First-principles data

Formula, Symmetry, System, Theory, Remark, Result
chalcopyrite silver aluminum disulfide, "I-42d, No. 122", "Ti_Ag, 1 of 10 replaced", mBEEF, -, total spin magnetic moment of the cell 2.926 μB; highest spin magnetic moment among all atomic sites 1.874 μB
Cs2LiTlCl6, "Fm-3m, No. 225", "V_Cl (q = 0), 30-atom supercell", rMS-RPBEl, doubtful, total spin magnetic moment of the cell 1 μB